Q: What does PBE0-D3(BJ)//ωB97X-D3(BJ) give for gaseous RuO2F (name: fluorodioxoruthenium) (remark: not checked against measurements; the double hybrid and the other functionals disagree)?
A: The vertical ionization potential is 10.86 eV.

Q: What does r²SCAN give for an O atom (bonded to 2 In and 1 Zn; to 2 In and 2 Zn without the defect; 3.02 Å from the defect) at an O vacancy holding two H (charge 0; as two H on metals; the missing O was bonded to 2 Ga and 2 Zn; nearest metals Ga at 1.8 Å, Zn at 2.1 Å, Ga at 2.7 Å, Zn at 2.7 Å and Zn at 3.6 Å) in InGaZnO4 in a low-density amorphous state at 5.24 g/cm³ (remark: such values missed their lab check; a learned potential made the glass; includes a lasting rearrangement of the glass)?
A: The C_Q(¹⁷O) is 6.09 MHz and the asymmetry parameter of the nuclear quadrupole interaction is 0.42.

Task: estimate the r²SCAN+rVV10 result for the (010) 180° DW in polar Pca21-phase Hf0.5Zr0.5O2 (with the tetragonal pattern reversed and the polar layers in register, which is locally Pbca, cations ordered in planes that alternate along b).
Answer: average bond length of Hf in the domain interior 2.144 Å, average bond length of Zr in the domain interior 2.160 Å, mean bond length of Hf at the wall 2.142 Å, mean bond length of Zr at the wall 2.158 Å, average bond distance around Zr in the transition state of domain-wall migration 2.159 Å and average bond distance around Hf in the transition state of domain-wall migration 2.223 Å

Task: estimate the r²SCAN ΔSCF result for a W atom (bonded to 1 O at 2.02 Å and 9 W at 2.57 to 3.42 Å; in the electrode's outer plane that the polarization points towards) in a stack of orthorhombic Hf0.5Zr0.5O2 sandwiched between W(001) electrodes with 6.0 additional O atoms/nm² (remark: atoms' shifts narrowly missed their lab check; one small model of the interface; the stack has a lower, rebuilt form).
Answer: W 4f7/2 core-electron binding energy (CEBE) from the Fermi level, with one-line calibration to experiment 30.99 eV and W 4f chemical shift from the mean binding energy in the electrode interior 0.00 eV

Task: estimate the LDA on r²SCAN+rVV10 geometries result for a free-standing (001) film of 11 cation layers cut from rutile (P42/mnm) SnO2 (bare) (remark: not checked against measurements).
Answer: surface energy γ (mean of both faces) 2.24 J m-2, energy relative to bulk rutile (P42/mnm) 574.2 meV per cation and magnitude of the vacuum-level offset between the two faces 0.00 eV

Q: What does rev-vdW-DF2 give for the reaction ring-C6* → chain-C6* on Al-terminated Al3Ti(110) (chain-C6: a chain of bare carbon atoms, ring-C6: a ring of bare carbon atoms) (remark: not checked against measurements; the surface itself rearranges)?
A: The ΔrE for separately adsorbed species is -0.43 eV.

Q: What does ωB97M-V//ωB97X-D3(BJ) give for the gas-phase ion-pair formation e⁻ + GeCl3(OSiH3) → GeCl3⁻ + SiH3O⁺ (rearranged) + e⁻ (remark: not checked against measurements)?
A: The 0 K thermochemical threshold energy is 6.54 eV.

Task: estimate the ωB97M-V//ωB97X-D3(BJ) result for the gas-phase dissociation SiH2(NEt2)⁺ → SiH2 + NEt2⁺ (rearranged) (remark: not checked against measurements).
Answer: ΔE_diss(0 K) 1.86 eV

Task: estimate the transition-state theory on rev-vdW-DF2//r²SCAN+rVV10 result for HfCl4 adsorbed on a full inhibitor layer of 1,2-ethanedithiol (bound by ethanedithiol + NH2* → C2H5S2* + NH3; 3.4 per nm²), less one molecule per cell, on amorphous Si3N4 with 4.3 NH2 and 4.3 NH per nm² (1.16 nm² cell) (remark: not checked against measurements; one patch of a glass that a learned potential made; the reference layer relaxed to a lower form; the slab has a lower form; with estimated vibrations).
Answer: Arrhenius Ea for molecular desorption at 250 °C 0.96 eV, log10 k_des (k_des in s⁻¹) for desorption of the intact molecule at 150 °C 6.0, log10 k_des (k_des in s⁻¹) for desorption of the intact molecule at 250 °C 8.2 and log10 k_des (k_des in s⁻¹) for desorption of the intact molecule at 350 °C 9.7

Task: estimate the r²SCAN result for oxygen-site selenium (SeO) in m-HfO2 (O site, CN = 3 (Hf), d_avg = 2.08 Å, M = 0 μB (q = +2), 1 μB (q = +1)) (remark: it has rearranged away from the named sites; one charge is never the lowest (negative U); the host also self-traps holes; such barriers missed their lab check, and real ones can be far lower).
Answer: classical activation energy for hole capture at charge +1, from the CC diagram 0.00 eV and Marcus-theory energy barrier to hole capture, initial charge +1 0.00 eV

Q: What does transition-state theory on RPBE with r²SCAN+rVV10's prefactor give for a single Mo adatom on the Cu(111) surface (remark: the same calculation in r2SCAN+rVV10 missed its lab check on barriers; only a scale, as the barrier is under 3 kT)?
A: The adatom hop rate per path along the easy diffusion direction at 25 °C is 5.6e+11 s⁻¹, the adatom hop rate per path along the easy diffusion direction at 100 °C is 6.5e+11 s⁻¹, the adatom hop rate per path along the easy diffusion direction at 250 °C is 7.7e+11 s⁻¹ and the adatom hop rate per path along the easy diffusion direction at 400 °C is 8.4e+11 s⁻¹.

Q: What does HSE06+rVV10 on r²SCAN+rVV10 geometries give for one Al atom on free-standing pristine monolayer 1H-MoS2, at 4% biaxial tension (remark: the same calculation in r2SCAN+rVV10 missed its lab check)?
A: The adsorption energy at the most stable site, relative to the isolated atom (positive = bound) is 2.37 eV and the energy at the penetration transition state, referenced to the free atom is -0.69 eV.

Task: estimate the PBEsol ΔSCF on r²SCAN+rVV10 geometries result for a C atom (bonded to 3 H and C) of intact adsorbed Pt(MeCp)Me3 on bare RuAl(110) (coverage 1.00 per nm²) (remark: not checked against measurements; partly dissociated, with a bond stretched by over 18%; at best metastable, as a reacted form is lower).
Answer: core-level C 1s binding-energy shift (relative to C bonded to 3 H and C in gaseous Pt(MeCp)Me3, after adding the adsorbate-free surface's work function) -1.32 eV

Q: What does ωB97M-V//ωB97X-D3(BJ) give for the gas-phase reaction MoSCl⁻ → MoCl⁻ + S (remark: not checked against measurements; a ground state's spin is unsure)?
A: The ΔE_diss(0 K) is 5.17 eV.

Q: What does HSE06 (relaxed in HSE06) give for one added water molecule (whole or as two hydroxyls) in amorphous In-Ga oxide (In:Ga = 1:2) (at a site beside a void where it rests at charge 0 as two hydroxyls, with O bonded to Ga at 1.84 Å, Ga at 1.94 Å, and O bonded to Ga at 1.93 Å, Ga at 2.01 Å) (remark: a learned potential made the glass; not checked against measurements, and a related check on crystals missed; one site in one model)?
A: The E_2OH − E_molecule is -0.92 eV.

Q: What does HSE06 give for an N vacancy near the interface of a Si3N4 layer on the polar faces of Al0.25Ga0.75N (3.7 Å into amorphous Si3N4 from interface 2 (N face, (000-1), of Al0.25Ga0.75N), site bonded to 3 Si) (remark: one site in one model; includes a wider rearrangement of the stack; the defect moves or rebonds away from this site; not converged with the cell's size; this method missed its lab check)?
A: The disproportionation energy U_eff for 2 D^q → D^(q+1) + D^(q−1), q = +2 is -2.69 eV.